DFT results

trigonal K3WCl2F6 (space group P-3m1) by r2SCAN+U → average net Bader charge per K atom 0.88 e, average net Bader charge per W atom 3.19 e, average net Bader charge per Cl atom -0.83 e, average net Bader charge per F atom -0.70 e